At the a thermal average over PBEsol's bands (fitted to HSE06's) level, KMgP [P4/nmm, no. 129] shows an electron conductivity mass m*_c from the HSE06 band structure of 0.237 m_e.
According to DD-RSH-CAM with spin-orbit coupling, AlCuSeTe [Cc, no. 9] has a theoretical band gap of 2.63 eV.
According to r²SCAN, LiSe8Sn4 [F-43m, no. 216] has a shear modulus of 18 GPa and a modulus of elasticity of 46 GPa.
According to r²SCAN, cubic cobalt(II) oxide [Fm-3m, no. 225] has a ΔE_f of -1.07 eV per atom. Experimentally, it has a formation enthalpy of -237.9 kJ/mol, or -1.233 eV/atom (cubic, 298.15 K).
At the r²SCAN level, Fe5Zn4 [I4/mmm, no. 139] shows a ΔE_f of 0.01 eV per atom.
According to r2SCAN+rVV10, Mg3MnSe4 [P-43m, no. 215] (remark: without LO-TO splitting) has a highest optical phonon frequency at Γ of 307 cm-1.
At the r2SCAN+rVV10 level, the (21-1) surface of monoclinic N2O4 [P21/c] shows a surface energy of 0.15 J/m².
At the DD-r2SCANH with spin-orbit coupling level, Ag2HgSiSe3S [Pmn21] shows a smallest vertical gap relative to the band gap E_g, both from DD-r2SCANH of 0.02 eV.